We ran r2SCAN meta-GGA on NbNiGa (P6_3/mmc, #194) and found that its electrons per atom (filled shells, Nb 4d) is 4.3, its band centre from the Fermi level (filled shells, Nb 4d) is -2.64 eV, its electrons per atom (filled shells, Ni 3d) is 8.8, its band centre from the Fermi level (filled shells, Ni 3d) is -2.23 eV, its electrons per atom (filled shells, Ga 4s) is 1.1 and its band centre from the Fermi level (filled shells, Ga 4s) is -7.38 eV. We ran r2SCAN meta-GGA on RhIrAl4 (C2/m) and found that its energy of formation is -0.83 eV per atom. We ran r2SCAN meta-GGA on SrCuIrO6 (C2, #5) and found that its mean spins with what they induce (Ir) is 2 μB. We ran r2SCAN+rVV10 on AgNb2Se2S4 (C2/m, #12) and found that its permittivity at 633 nm (ε1) is 7.1 and its permittivity at 633 nm (ε2) is 10. We ran r2SCAN meta-GGA on NaGdTiO4 (Pbcm, #57) and found that its volume is 12.6 Å³ per atom. We ran r2SCAN meta-GGA on Hf6CN (P-31c, #163) and found that its colour CIELAB (L*) is 76, its colour CIELAB (a*) is -3, its colour CIELAB (b*) is 1 and its colour CIELAB (C*) is 3. When K2Pa2S5 (Cmce) is calculated with r2SCAN+rVV10, the effective density of valence states at 300 K is 1.3e+20 per cm³, the distance to the next valence band of its spin is 0.12 eV and the distance to the valence top of the other spin is 1.69 eV. We ran r2SCAN meta-GGA on Pt2AuGe4 (R-3m, #166) and found that its states at Fermi level with spin-orbit coupling is 0.30 per eV per atom.